Calculated properties

hybrid DFT (HSE06) run on wurtzite AlN (P63mc), interstitial W, in the lowest form on its migration path (remark: the supercell may bias an open shell's anisotropy; not checked against measurements) finished: lowest principal value of the elastic dipole tensor for q = +2, EF = E_VBM (positive = expansive) = 12.0 eV, intermediate principal component of the defect elastic dipole in charge state +2, Fermi energy at the valence-band maximum, positive for a defect that expands the host = 22.0 eV, most positive principal value of the elastic dipole tensor for charge state +2, Fermi level pinned at the VBM (positive for an expansive defect) = 27.3 eV